DFT results

- the first transition state in the aqueous cleavage of the Si-H bond of SiH(NH2)2-H (a cluster model of hydrogen-rich nitride or polysilazane) by HF, 3 further explicit waters, etchant at 1 mol/L, associative path; at this point: Si-F forms: B3LYP-D4/C-PCM d(Si–H) for the bond to the leaving group 1.468 Å, imaginary frequency magnitude 68 cm-1, incipient Si–F bond length 2.558 Å, angle θ between the incipient bond and the bond to the leaving group (LG) 72 deg
- RuO2 on Al/Ru-terminated RuAl(110): detailed balance with unit sticking on optB88-vdW//rev-vdW-DF2 (remark: the same calculation in rev-vdW-DF2 missed its lab check on binding energies) log10 of the desorption rate constant in s⁻¹ at 200 °C -37.8, log10 of the desorption rate constant in s⁻¹ at 300 °C -28.0, log10 of the desorption rate constant in s⁻¹ at 400 °C -21.3
- C diffusion along the coincidence interface of Mo(110) with bcc Ta(110), heterointerface cell of 9:8 surface cells at 19.5°, Ta lattice strained to fit by 1.1% and 1.1%: r²SCAN (remark: this method missed its lab check; an idealized interface; an atom of the conductor has entered the other material) relative energy of substitutional C, referenced to the most stable C state there 1.05 eV
- pristine Cu(111), surface Cu atom (bonded to H and 9 Cu; level with the adsorbate-free surface's top heavy atom; one of 2 alike) beside the adsorbed product of the step N2H4 → NHNH2* + H* (N2H4 dissociates at a bond to H), adsorption density 1.14 nm⁻²: r2SCAN+rVV10 (remark: the product may have lower forms) bond length d(Cu-H) 1.70 Å, shortest Cu-Cu bond distance 2.48 Å, length of the longest copper–copper bond 2.59 Å
- gas-phase protonolysis TS for TiBr3F + HF → TiBr2F2 + HBr, on the singlet potential energy surface: ωB97X-D3(BJ) imaginary frequency magnitude 629 cm-1, net charge of the first reactant fragment from Hirshfeld population analysis 0.03 e
- Cl_O in amorphous In-Ga-Zn-O (In:Ga:Zn = 1:2:1), O site originally coordinated by Ga (1.85 Å), Zn (1.94 Å) and In (2.27 Å): HSE06 (relaxed in HSE06) (remark: a learned potential made the glass; not checked against measurements; one site in one model) Fermi level, counted upwards from the conduction band minimum, at which the ion takes two electrons and parts into a neutral O vacancy and a distant ion (charge +1) 0.20 eV
- reaction HI* + O* → OH* + I* on Al/Cu-terminated θ-CuAl2(101): optB88-vdW//rev-vdW-DF2 (remark: not checked against measurements) reaction energy with each species adsorbed separately -0.83 eV
- W-for-Si substitution at the (101) twin boundary of MnP-structure NiSi, 0.99 solute atoms/nm²: r²SCAN (remark: a lower structure may exist) minimum W-Ni distance 2.40 Å, minimum W-Si distance 2.77 Å, Bader charge on the tungsten solute 0.87 e, Δδn (normal expansion, relative to clean GB) 0.02 Å
- surface reaction SiH3CH3(a) → CH3(a) + SiH3(a) on Si-terminated TaSi2(10-12) with Br preadsorbed at 7.9 atoms nm⁻², cell cross-section 1.53 nm^2: rev-vdW-DF2 (remark: the layer has a lower arrangement that the search missed; the surface itself rearranges; the layer rearranges into a higher form than its reference, and a lower one may exist; may include a further rebuilding of the surface) C–Si distance in the transition state, breaking bond 2.51 Å, magnitude of the imaginary frequency at the transition state in the rigid-slab approximation 526 cm-1, net atomic Bader charges summed over the adsorbate in the transition state 0.08 e, zero-point energy contribution to the forward activation barrier -0.04 eV
- an O vacancy with added F near the interface of amorphous La2O3 on amorphous SiO2, 1.8 Å into the amorphous La2O3 from interface 1: HSE (remark: one site in one model; the glass itself may hold the carrier; a lower electronic state wasn't relaxed; includes a wider rearrangement of the stack; this method missed its lab check) (+1/-1) charge transition level above the VBM of amorphous La2O3 4.33 eV
- a-LaAlO3, reaction Al-O + H2 → Al-H + H-O of one molecule with one Al-O bond, at one 1.76 Å bond chosen for a low-energy saddle point, where the Al under attack has 4 O neighbours and the leaving O has 1 Al and 3 La, its other bonds lying at 84°, 123° and 131° to this one: r2SCAN+rVV10 (remark: a learned potential made the glass; other bonds change too; the attacked bond doesn't fully break) zero-point energy correction to the reaction energy (relative to the free gas and the empty glass) 0.21 eV
- breaking of the Si-N bond of the SiN_x model cluster Si(NH2)3-NHSi(OH)3 by the HF/H3O⁺ pair in water, 3 additional explicit water molecules, 1 M preassociated etchant, associative pathway: ωB97M-V/C-PCM//B3LYP-D4 (remark: this method missed its lab check) relative Gibbs energy of the pre-reactive complex (25 °C, separated reactants as zero) -50.4 kJ/mol